SevenNet-l3i5 (machine-learned potential) predicts that ordered Cs1.5Rb0.5AgP [No. 6] has a softest optical mode frequency at q = 0 (negative if unstable) of 29.89 1/cm.
HSE06 predicts that Ti3Mo2Pt [P4/mmm] (at 6 GPa) has a computed bandgap energy of 0.00 eV.
LDA predicts that F2O6P2Se [No. 147] has a hole effective mass (harmonic mean over directions) of 3.427 m0.
WC gives α-NbPd3 (remark: without LO-TO splitting) a maximum zone-center phonon frequency (no LO-TO splitting) of 213 1/cm.